With HSE06 hybrid DFT, we obtain for the V_Mo–Vac_Te defect complex in free-standing monolayer 2H-MoTe2 (remark: may be a broken-symmetry spin state; such sites, shapes and spins missed their lab check) a μ_spin, net, at charge 0 of 3 μB and a μ_spin, net, at charge -1 of 2 μB.
Calculations on hexafluoroacetylacetone (enol) adsorbed on bare AlN(10-10) (coverage 1.08 × 10¹⁴ cm⁻², molecular state) with r2SCAN+rVV10 (remark: at best metastable, as a reacted form is lower in r2SCAN+rVV10) yield a net Bader charge of the adsorbate of -0.85 e and an adsorption-induced vacuum level shift of -0.07 eV.
With r2SCAN+rVV10//rev-vdW-DF2, we obtain for the OH/NiSi(010) adlayer (Ni/Si-terminated substrate, axes b < a < c) (slab cell with a surface area of 1.16 nm²) (remark: not checked against measurements; lies above a mixture of thinner and denser layers in rev-vdW-DF2) an adlayer formation energy per adsorbate at 3.5/nm², with gaseous H2O and H2 as reference states of -1.52 eV and an adlayer formation energy per adsorbate at 5.2/nm², with gaseous H2O and H2 as reference states of -1.55 eV.
With harmonic transition-state theory on r2SCAN+rVV10//rev-vdW-DF2, we obtain for the reaction Al(CH3)F* → Al(CH3)* + F* on Rh(211) (remark: the same calculation in rev-vdW-DF2 missed its lab check on barriers; the slab's lower magnetic state isn't used) a decadic logarithm of the forward rate coefficient in s⁻¹ at 200 °C of 4.9, a decadic logarithm of the forward rate coefficient in s⁻¹ at 300 °C of 6.3, a decadic logarithm of the forward rate coefficient in s⁻¹ at 400 °C of 7.3 and a log10 kb (s⁻¹ per site, unit coverages) at 300 °C of 9.0.
Calculations on Mn on In's site in bixbyite In2O3 (space group Ia-3) (charge 0, spin 2, on the In site with 6 O at a mean 2.19 Å, about C2 symmetry, nucleus: In with 6 O at 2.10 to 2.23 Å, 3.87 Å from the atom with the most spin, mean of 2 alike) with HSE06 hybrid DFT yield a spin density integrated over the atom's Voronoi cell of 0.002 electrons, a s-projected spin magnetization within the atom's PAW sphere of 0.001 electrons and a Np↑ − Np↓ in the atom's PAW sphere of 0.001 electrons.
With r2SCAN with semicore states, we obtain for a Ga atom (bonded to 4 O at 1.81 to 1.87 Å) in amorphous In-Ga-Zn-O (In:Ga:Zn = 2:1:1) (quenched structure 3, no defects) (remark: such values missed their lab check; a learned potential made the glass) a NQCC C_Q for Ga-71 of 12.9 MHz.
With r2SCAN meta-GGA, we obtain for an In atom (neighbours O at 2.07, 2.09, 2.11, 2.18 and 2.44 Å; nearest metal Ga at 3.12 Å; 2.35 Å from the defect) at an O vacancy (charge +1; the missing O was bonded to 2 In and 1 Ga; nearest metals Ga at 1.7 Å, In at 2.0 Å, In at 2.3 Å, Ga at 3.4 Å and Ga at 3.4 Å) in amorphous In-Ga oxide (In:Ga = 1:2) (remark: not checked against measurements; a learned potential made the glass; this method's Ga and In couplings were 30 to 70% too small in two measured radicals; the isotropic part lacks core polarization; this form is never the stable one in HSE06) a ¹¹⁵In Fermi contact hyperfine coupling of 96.0 MHz, an A_min(¹¹⁵In) (hyperfine principal value of smallest magnitude) of 91.0 MHz, a second-strongest principal hyperfine coupling to the indium-115 nucleus of 93.0 MHz and a principal value of A(¹¹⁵In) with the largest magnitude of 103 MHz.
Calculations on N_i in alpha-aluminum(III) oxide (most stable configuration on the diffusion path) with DFT (PBEsol) (remark: not checked against measurements) yield a relaxation volume in charge state -3 with the Fermi level at the valence band maximum of 15.9 Å³ and a relaxation volume for q = -3, EF at the CBM of -8.7 Å³.
With r2SCAN+rVV10, we obtain for In5/Mo(110) (lowest-energy 3D or upright configuration) a minimum In-In interatomic distance in the cluster of 2.89 Å, a shortest interatomic distance to Mo in the surface of 2.68 Å, a qB(cluster) of -0.08 e, a Σm_Hirshfeld over the cluster atoms (spin only) of 0.0 μB and an adhesion energy relative to the free cluster frozen in its supported geometry (positive = bound) of 10.09 eV.
With one-shot HSE06 on r2SCAN+rVV10 orbitals and geometries, we obtain for a free-standing (100) film of 4 cation layers cut from anatase (I41/amd) TiO2 (bare) (remark: not checked against measurements) a γ_surf (mean of both faces) of 0.6 J m⁻².
Calculations on Ni_i in zinc-blende SiGe (space group F-43m) (an ordered alloy, charge 0, atom: Ge with 4 Si at 2.39 to 2.46 Å and 1 Ni at 2.44 Å, 2.4 Å from the defect) with HSE06 ΔSCF on r2SCAN geometries (remark: such values missed their lab check; one k-point can split like atoms by about 0.3 eV) yield a Ge 2p core-electron binding energy shift (ΔCEBE) relative to the pristine lattice of -0.03 eV.
With HSE06 hybrid DFT, we obtain for the (As_Si + Al_Si) complex in α-quartz silicon(IV) oxide (space group P3_221) (charge +1, spin 1/2, about C1 symmetry, nucleus: Si with 4 O at 1.59 to 1.68 Å, 1.68 Å from the atom with the most spin) (remark: HSE06, which gave the structure, may spread the hole too far; the isotropic part lacks core polarization) an isotropic hyperfine interaction with the ²⁹Si nucleus of 28.4 MHz and an axial spin-dipolar term b of the ²⁹Si A-tensor (A∥ = a_iso + 2b) of -0.77 MHz.